First-principles data

Task: estimate the r2SCAN+rVV10 result for phosphorus at the chromium position in CrO3 (space group Ama2).
Answer: room-temperature linewidth of the acceptor emission band 0.59 eV

Q: What does r2SCAN+rVV10 give for AlSbTe3 (space group R3m)?
A: The volumetric mass density is 5.31 g/cm^3, the energy relative to competing phases is 55 meV atom⁻¹ and the E_coh per atom is 3.06 eV atom⁻¹.

Q: What does r2SCAN+rVV10 give for GaSbO4 (space group P-421m)?
A: The formation energy from the elements is -1.87 eV atom⁻¹.

Q: What does r2SCAN+U give for beta-NaFeO2-type LiFeO2?
A: The maximum magnetic moment on an individual atom is 3.71 μ_B, the saturation magnetization is 0.00 T and the energy of the lowest non-ferromagnetic order relative to the ferromagnetic state is -252 meV per magnetic atom.
In experiments on LiFeO2 (tetragonal, I41/amd), the ordered moment is 4.5 μB (for Fe, 77 K).

Q: What does r2SCAN+rVV10 give for a neutral vacant tellurium site in K4HgCdTe2 (space group R-3m) (under tellurium-rich conditions)?
A: The formation energy E_f is 3.58 eV.

Q: What does HSE06 give for LuAuO2 (space group P6_3/mmc)?
A: The theoretical electronic band gap is 3.55 eV.

Q: What does r2SCAN give for a FeRuP(30-32) slab (space group P-62m)?
A: The work function φ is 4.47 eV.

Task: estimate the HSE06 result for Pb2SnO6 (space group P4_2/mnm).
Answer: theoretical electronic band gap 0.79 eV

Task: estimate the r2SCAN+rVV10 result for Rb3SbTe3 (space group P2_13).
Answer: volumetric mass density 4.14 g/cm^3, energy relative to competing phases -53 meV atom⁻¹ and E_coh per atom 2.77 eV atom⁻¹

Task: estimate the r2SCAN+U result for TlPbY15Ni15O56 (space group C2).
Answer: total magnetic moment per atom 0.00 μB/atom

Task: estimate the r2SCAN+rVV10 result for CaMg4Te5 (space group R-3m).
Answer: elastic shear modulus 32 GPa and Young's modulus 80 GPa

Task: estimate the r2SCAN result for Sc3Zr3Ni2 (space group Pmc21).
Answer: bulk modulus B 87 GPa